Calculated properties

gas-phase negative ion formation via e⁻ + AlCl2(SH) → AlCl(SH) + Cl⁻ / CCSD(T)//ωB97X-D3(BJ) (remark: not checked against measurements) / thermochemical reaction threshold ΔE(0 K): 1.46 eV
two-layer MoSe2/MoSSe heterostack (bottom to top: MoSe2, then S-Mo-Se, on sites AbA CaC), bottom-up stacking notation, uppercase anions, strained into a commensurate 1×1 cell / DFT (LDA) (remark: not checked against measurements) / VBM relative to the vacuum level above: -4.728 eV / conduction band minimum relative to the top vacuum level: -3.919 eV
aqueous cleavage of the Hf-O bond of Hf(OH)3-OTi(OH)3 (a cluster model of doped or mixed HfO2) by HF2⁻, explicit solvation by 3 further H2O, 1 mol dm⁻³ etchant, mechanism in which the metal first coordinates the new ligand / ωB97M-V/C-PCM//B3LYP-D4 (remark: this method missed its lab check; the change with temperature is unreliable; another path, with a much lower barrier, may be taken instead; the metal has fewer neighbors than in many solids, so may react far more easily than its film; the metal may hold too few waters; ωB97M-V's barriers on metals are below measured ones; forms with a further bridge, which can be much lower, were left out) / log₁₀(k_TST/s⁻¹) per bond (80 °C, [etchant] = 1 M): 0.5
amorphous In-Ga mixed oxide with a molar In-to-Ga ratio of 2:1, In atom (bonded to 5 O; to 6 O without the defect; 3.60 Å from the defect) at an O vacancy (charge +2; the missing O was bonded to 1 In and 2 Ga; nearest metals Ga at 2.1 Å, In at 2.4 Å, Ga at 2.6 Å, In at 3.3 Å and In at 3.3 Å) / LAK on r²SCAN geometries (remark: such values missed their lab check, which had only other elements; a learned potential made the glass) / ¹¹⁵In quadrupolar coupling constant C_Q: -355 MHz
TiAlN2 (I41/amd), Co migration by the vacancy mechanism, an ordered alloy, on N's site, paired with a vacancy of N / DFT-r2SCAN (remark: not checked against measurements; a lower path may be missing; activation energies built on it missed their lab check) / activation energy for migration in three dimensions: 3.66 eV / maximum saddle-point energy of the dopant-moving jumps, with the lowest dopant–vacancy pair as zero: 1.04 eV
the fifth intermediate in the aqueous cleavage of the Si-N bond of Si(NH2)2F-NHSiH3 (a cluster model of silicon nitride) by HF with acetic acid, 3 further explicit waters, etchant at 1 mol/L, its parts already together, associative path; at this point: adduct / B3LYP-D4/C-PCM / Si(central)–N(leaving) bond length: 1.970 Å / length of the new Si-O bond: 1.707 Å / bond angle between the newly attached and departing groups: 91 degrees
gas-phase dissociation ZrCl4(OMe2) → ZrCl3(OMe2) + Cl / r²SCAN-D4//ωB97X-D3(BJ) (remark: not checked against measurements) / bond dissociation energy at 0 K: 4.77 eV
(0001) face of ruthenium with 25% of its hcp hollows filled by oxygen in a 2×2 superstructure, O atom (in C8H10O2Ru; bonded to C, and to Ru of the surface; one of 2 alike) of the adsorbed product of the step Ru(dmbd)(CO)3 → Ru(dmbd)(CO)2* + CO* (dmbd = 2,3-dimethylbutadiene), θ = 0.99 nm⁻² / RPBE ΔSCF on r²SCAN+rVV10 geometries (remark: its lab check passed, but had no case like this; the product may have lower forms) / oxygen 1s electron binding energy below the Fermi level after calibration against a single experimental peak: 531.03 eV
fluorosilicate glass (SiOF) with 7 atomic percent fluorine (model composition Si36F8O68), one HCl molecule, most stable site in a single supercell, center 3.12 Å from the nearest unperturbed host atom, shortest guest–host distance d(H–F) = 2.01 Å, static / r²SCAN+rVV10 (remark: the glass is a bond-switching model) / highest harmonic frequency of the guest (host atoms fixed): 2860 cm⁻¹ / 2nd highest harmonic frequency from the guest-only partial Hessian: 230 cm⁻¹ / guest harm. vib. freq. (3rd highest, glass fixed): 190 cm⁻¹ / 4th highest guest harmonic frequency in the frozen-host approximation: 100 cm⁻¹ / 5th highest guest harmonic frequency in the frozen-host approximation: 80 cm⁻¹ / 6th highest guest harmonic frequency in the frozen-host approximation: 40 cm⁻¹
alpha-GaN, Va(Ga)-Fe(Ga) pair, Q = -2, S = 3, ~C1 / r²SCAN on HSE06 geometries / total iron spin population: 3.94 electrons / total gallium spin population: 0.12 electrons / total nitrogen spin population: 1.95 electrons
Na–Ni pair (neutral atoms, isolated), lowest-energy state found, with respect to the isolated atoms / scalar-relativistic LDA (remark: not checked against measurements) / V(r = 0.15 Å): 10405.4 eV / V(r = 0.2 Å): 5922.4 eV / V(r = 0.25 Å): 3745.8 eV / V(r = 0.3 Å): 2503.2 eV / V(r = 0.35 Å): 1678.3 eV / V(r = 0.4 Å): 1154.6 eV
the gas-phase dissociation TiCpBr3⁺ → TiBr3 + Cp⁺ / ωB97M-V//ωB97X-D3(BJ) (remark: not checked against measurements) / ΔE_diss(0 K): 2.07 eV